DFT results

With r²SCAN with HSE06 band edges, we obtain for F on S's site in Zn3SeS2 (space group Cc) (site 4a at 0.39 0.25 0.63) a transition level above valence band (+1/-1) of 2.27 eV and a transition level below conduction band (+1/-1) of 0.71 eV. With r²SCAN with HSE06 band edges, we obtain for Mg vacancy in MgGeP2 (space group I-42d) a transition level above valence band (+4/+3) of 0.01 eV, a transition level below conduction band (+4/+3) of 2.10 eV, a transition level above valence band (+3/+2) of 0.06 eV, a transition level below conduction band (+3/+2) of 2.05 eV, a transition level above valence band (-1/-2) of 0.96 eV and a transition level below conduction band (-1/-2) of 1.14 eV.